Computed values

| Formula | Symmetry | Functional | Result |
|---|---|---|---|
| Co4HfMn | F-43m, cubic | r2SCAN + SOC | spin contribution to the magnetization 1.44 T |
| Co2PdTe3 | P21/m, monoclinic | r2SCAN+rVV10 | g(EF) 0.52 per eV per atom |
| BaBi4Mg2Sr | I4mm, tetragonal | r2SCAN+rVV10 | energy width ΔE of the hyperbolic window 1.24 eV; mean imaginary part of the interband dielectric function from 800 to 2500 nm 3.5 |
| Cu3Zn4Zr2 | Fmmm, orthorhombic | DFT (r2SCAN) | resistivity–mean free path product along the worst axis 22.3 ×10⁻¹⁶ Ω m² |
| AuTe2F | Cm | r2SCAN+rVV10 | Au 5d partial density of states at the Fermi level per eV per Au atom 0.015; Te 5s partial density of states at the Fermi level per eV per Te atom 0.004; Te 5p partial density of states at the Fermi level per eV per Te atom 0.051; F 2p partial density of states at the Fermi level per eV per F atom 0.003 |
| CsMg2Zn2P3 | P-4m2 | DFT (r2SCAN) | calculated energy gap 1.50 eV |
| iron(III) oxyfluoride | P21/c, monoclinic | r2SCAN+U shifted to the HSE06 gap | long-wavelength index of refraction 1.98; high-frequency dielectric constant 3.92; n(589 nm) 2.06; static electronic birefringence 0.135; 589 nm birefringence 0.169; Abbe value 16 |
| Co2Pt2GeSi | P4mm | DFT (r2SCAN) | g(EF) 0.50 per eV per atom |
| AlSr5 | C2/m, monoclinic | DFT (r2SCAN) | ωp 1.88 eV; Fermi velocity vF (rms) 2.91 ×10⁵ m/s; ρλ 48.8 ×10⁻¹⁶ Ω m²; plasma frequency along the direction where it is lowest 1.12 eV; maximum plasma energy ħω_p 2.60 eV; figure of merit ρλ along the optimal transport axis 33.0 ×10⁻¹⁶ Ω m² |
| AuO4Te | C2/m, monoclinic | DFT (r2SCAN) | rate of change of the band gap with pressure 39.3 meV/GPa; calculated slope of Eg versus the natural logarithm of volume -4.12 eV; calculated logarithmic volume derivative of the minimum direct bandgap -3.95 eV; bulk modulus 105 GPa |
| Eu2InO7Sb | Imma, orthorhombic | DFT (r2SCAN) | m*h,b 1.4 m0; hole mass parallel to the c-axis 8.8 m0; hole mass along the a-axis 14 m0 |
| Rb3EuF6 | R-3m | DFT (r2SCAN) | density of states effective mass for electrons 18 m0; effective DOS Nc (T = 300 K) 1.9e+21 cm^-3; E(next same-spin CB) − E(lowest CB) 3.48 eV; exchange splitting between the conduction band minima of the two spin channels 3.55 eV; hole DOS mass mdh 32 m0; valence band effective density of states Nv at 300 K 4.5e+21 cm^-3 |